Computed values

Within r²SCAN with HSE06 band edges, nitrogen substituting for oxygen (NO) in CaTa₂O(P₄O₁₃)(P₂O₇) (C2/m, monoclinic) (site 8j at 0.09 0.38 0.97, in the growth that favours it most) is found to have a formation energy (EF = Eg/2) of 2.20 eV.
Within r²SCAN with HSE06 band edges, interstitial hydrogen (Hᵢ) in Cu₂CdGeTeS₃ (Cm, monoclinic) (in the growth that favours it most) is found to have a formation energy (EF = Eg/2) of 1.53 eV.